Calculated properties

[r2SCAN+rVV10] HfTe2S6 (C2/m): electron effective mass along b = 0.24 m0, electron effective mass at 13° from the normal to the ab plane = 0.38 m0, conduction-band effective mass at 13° from the a axis = 5.7 m0
[r2SCAN+rVV10] C10H12N2O3S (P-1): effective electron mass along a direction 4° from [010] = 3.7 m0, electron effective mass along an axis tilted 18 degrees from [10−1] = 13 m0, electron effective mass along an axis tilted 6 degrees from [101] = 32 m0
[DFT-r2SCAN] Pa2VO6 (Pnnm): electron effective mass along b = 11 m0, electron effective mass along the a axis = 25 m0, c-axis electron effective mass = 36 m0
[r2SCAN+rVV10] Ca5Bi3H (P63/mcm): electron mass m* in the basal (ab) plane = 2.9 m0, c-axis electron effective mass = 0.72 m0
[DFT-r2SCAN] CdIrTeO6 (P-31c): electron mass m* in the basal (ab) plane = 2.0 m0, c-axis electron effective mass = 6.8 m0
[DFT-r2SCAN] alpha-KB3H8: electron effective mass along an axis tilted 19 degrees from [101] = 1.2 m0, electron effective mass along b = 1.3 m0, conduction-band effective mass at 21° from the a axis = 2.2 m0
[DFT-r2SCAN] RbAlTiO4 (Pna21): c-axis electron effective mass = 5.6 m0, electron effective mass along the a axis = 6.5 m0, electron effective mass along b = 7.5 m0
[DFT-r2SCAN] Rb2CaThO4 (P2/m): electron effective mass along an axis tilted 3 degrees from [101] = 0.54 m0, electron effective mass along b = 0.57 m0, electron effective mass along an axis tilted 3 degrees from [10−1] = 1.3 m0
[r2SCAN+rVV10] BaAmCl6 (R-3): electron mass m* in the basal (ab) plane = 7.9 m0, c-axis electron effective mass = 37 m0
[DFT-r2SCAN] BaCaPdO3 (C2/m): electron effective mass along b = 0.18 m0, conduction-band effective mass at 4° from the a axis = 7.8 m0, electron effective mass at 4° from the normal to the ab plane = 14 m0
[r2SCAN+rVV10] C2H10Cl2N2O (P21/c): electron effective mass along b = 1.1 m0, electron effective mass along an axis tilted 23 degrees from [101] = 1.3 m0, electron effective mass along an axis tilted 5 degrees from [10−1] = 3.8 m0
[DFT-r2SCAN] NaHfO(AsO4) (C2/c): electron effective mass along b = 0.44 m0, electron effective mass along an axis tilted 13 degrees from [101] = 0.49 m0, electron effective mass along an axis tilted 8 degrees from [10−1] = 0.65 m0
[DFT-r2SCAN] Na3Ca2BiO6 (Fddd): electron effective mass along the a axis = 0.52 m0, c-axis electron effective mass = 0.54 m0, electron effective mass along b = 0.59 m0
[r2SCAN+U] KFeCl3 (Pnma): electron effective mass along b = 16 m0
[r2SCAN+rVV10] BaAgAuTe2 (Cmme): electron effective mass along b = 0.15 m0, c-axis electron effective mass = 0.55 m0, electron effective mass along the a axis = 0.58 m0
[r2SCAN+rVV10] C14H10ClN3Pd (C2/c): electron effective mass along an axis tilted 11 degrees from [10−1] = 4.8 m0, electron effective mass along b = 6.5 m0, electron effective mass along an axis tilted 23 degrees from [101] = 7.3 m0
[r2SCAN+rVV10] Fr4HgBi2 (R-3m): electron mass m* in the basal (ab) plane = 0.21 m0, c-axis electron effective mass = 0.22 m0
[DFT-r2SCAN] K2B2Se3O10 (Pnma): c-axis electron effective mass = 1.7 m0, electron effective mass along the a axis = 1.8 m0
[r2SCAN+rVV10] HgRuBr2F4 (C2/m): electron effective mass along b = 12 m0
[r2SCAN+U] CdNiRhF6 (P-31c): electron mass m* in the basal (ab) plane = 4.3 m0, c-axis electron effective mass = 3.7 m0
[r2SCAN+rVV10] La3N2Cl3 (Cmcm): electron effective mass along the a axis = 0.56 m0, electron effective mass along b = 1.5 m0, c-axis electron effective mass = 2.5 m0
[DFT-r2SCAN] YSc3(BO3)4 (R32): electron mass m* in the basal (ab) plane = 12 m0, c-axis electron effective mass = 4.2 m0
[r2SCAN+rVV10] C4H6O2N2 (P21/c): electron effective mass along an axis tilted 21 degrees from [101] = 1.2 m0, electron effective mass along b = 4.9 m0, electron effective mass along an axis tilted 5 degrees from [10−1] = 7.7 m0
[r2SCAN+rVV10] Cs2PaBr2Cl4 (C2/m): electron effective mass along the a axis = 5.0 m0, electron effective mass along b = 12 m0